{"compound": "reaction Ru(C6H6)(chd)* + O* → Ru(chd)* + cyclo[CH(O)CHCHCHCHCH]* on Ru(10-15)", "system": "chd: 1,3-cyclohexadiene", "method": "rev-vdW-DF2", "remark": "this method puts whole depositions too far uphill", "reaction energy relative to isolated adsorbed species, without coadsorbate interactions [eV]": -0.60}
{"compound": "Rh", "space_group": "Fm-3m", "system": "free-standing 1.76 nm thick (111) film, 8 atomic layers, with 8 O atoms/nm² adsorbed in an ordered layer on the top face, 300 K, current along [10-1]", "method": "PBEsol on rescaled r²SCAN geometries", "remark": "not checked against measurements; functionals differ widely on its moments; for the clean film: the relaxation wasn't fully converged", "fraction of the adsorbate-free film's ballistic conductance along the same lattice direction": 0.852}
{"compound": "diamond cubic Si", "system": "substitutional Ca, q = +1, spin 1/2, with off-center relaxation of Ca, defects at 1×10²⁶ m⁻³, 300 K, single-mode relaxation-time approximation, phonon-electron scattering omitted", "method": "r²SCAN + T-matrix and Boltzmann transport", "remark": "this method missed its lab check on dopants that give free carriers; leaves out scattering by the defect's spin or reorientation; rough, as its spin state depends on the k-points; rough, as an atom is too loosely held to be harmonic; its structure depends on the supercell's size", "phonon frequency f_50 at 50% of the accumulated κ_ph [THz]": 2.7, "phonon mean-free-path threshold below which 50% of heat conduction occurs [nm]": 79}
{"compound": "amorphous SiO₂ film surface with an areal OH density of 4.1/nm²", "system": "reaction O-H* + Ru(EtCp)2 → O-Ru(EtCp)* + EtCpH (Ru(EtCp)2 = bis(ethylcyclopentadienyl)ruthenium) at a full inhibitor layer of 2,2,6,6-tetramethyl-3,5-heptanedione (enol) (bound by Hthd + OH* → C11H19O2* + H2O; 1.4 per nm²), in-plane cell area 1.45 nm², pressure of the gas 10 Pa", "method": "transition-state theory on HSE06-D3(BJ)//r²SCAN+rVV10", "remark": "not checked against measurements; one patch of a glass that a learned potential made; the reference layer relaxed to a lower form; the slab has a lower form; with estimated vibrations", "lg(r_net / s⁻¹) per site, competing pathways excluded, T = 150 °C": -37.1, "lg(r_net / s⁻¹) per site, competing pathways excluded, T = 250 °C": -29.8, "lg(r_net / s⁻¹) per site, competing pathways excluded, T = 350 °C": -25.2}
{"compound": "gaseous CuBr⁺", "system": "doublet, cation of: copper monobromide", "method": "ωB97X-D3(BJ)", "d(Cu–Br) [angstrom]": 2.266}
{"compound": "*CH₃CH(CH₃)O → *CH₃CHCH₃ + *O on C54-TiSi₂(111) (Si-terminated)", "method": "harmonic transition-state theory on rev-vdW-DF2", "remark": "this method missed its lab check on barriers", "log₁₀ of the forward rate constant k_f (s⁻¹) at 200 °C": 3.6, "log₁₀ of the forward rate constant k_f (s⁻¹) at 300 °C": 5.4, "log₁₀ of the forward rate constant k_f (s⁻¹) at 400 °C": 6.6, "log10 of the reverse rate coefficient in s⁻¹ per surface site at 300 °C, for unit coverages of the reacting species": -0.8}
{"compound": "180° domain wall on the (21-30) plane in wurtzite AlN", "system": "IDB* inversion domain boundary, kinks every 2½ unit cells, wall step by motion of these kinks, biaxial strain of +5% normal to the c axis", "method": "r²SCAN+rVV10", "remark": "this method missed its lab check", "domain-wall expansion (wall-normal) [pm]": 4}
{"compound": "Si(CH₃)₃(N(CH₃)₂)(ads) on Mo(110)", "method": "rev-vdW-DF2", "remark": "this method missed its lab check", "adsorption energy ΔE_ads (exothermic negative) [eV]": -1.11, "formation energy ΔE_f with respect to gaseous CH₄, NH₃, SiH₄ and H₂ [eV]": 1.10}
{"compound": "isolated neutral Ti–Lu atom pair", "system": "lowest-lying electronic state obtained", "method": "scalar-relativistic r²SCAN", "excitation energy from the lowest to the next electron configuration found at 0.35 Å [eV]": 0.61, "excitation energy from the lowest to the next electron configuration found at 0.4 Å [eV]": 0.61, "excitation energy from the lowest to the next electron configuration found at 0.45 Å [eV]": 0.76, "excitation energy from the lowest to the next electron configuration found at 0.5 Å [eV]": 0.87, "excitation energy from the lowest to the next electron configuration found at 0.6 Å [eV]": 0.81, "excitation energy from the lowest to the next electron configuration found at 0.7 Å [eV]": 0.27}
{"compound": "polar orthorhombic (Pca21) Hf0.5Zr0.5O2", "system": "(001) film at -3% biaxial strain, one quasi-random Hf16Zr16O64 cell, uniform polarization reversal with the polar and spacer layers swapping roles", "method": "r²SCAN+rVV10", "remark": "this method missed its lab check; real films switch at far lower fields", "intrinsic coercive field from the maximum slope of the switching path, forward [MV/cm]": 16.9, "intrinsic coercive field for backward switching, from the steepest slope of the energy path [MV/cm]": 16.8}
{"compound": "β-Si3N4", "space_group": "P63/m", "system": "Mg on Si's site next to O on N's site, charge +1, spin 1, on the N site with 3 Si at a mean 1.74 Å, about C1 symmetry, nucleus: Si with 4 N at 1.71 to 1.74 Å, 4.12 Å from the atom with the most spin", "method": "DD-PBE0 on HSE06 geometries", "net unpaired spin inside the atomic Voronoi polyhedron [electrons]": -0.002}
{"compound": "Ru(CO)₄ on the Al-terminated (100) surface of RuAl", "method": "r²SCAN+rVV10//rev-vdW-DF2", "remark": "the same calculation in rev-vdW-DF2 missed its lab check", "adsorption energy ΔE_ads (exothermic negative) [eV]": -3.14, "formation energy ΔE_f with respect to solid ruthenium and gaseous CH₄, H₂O and H₂ [eV]": 7.09}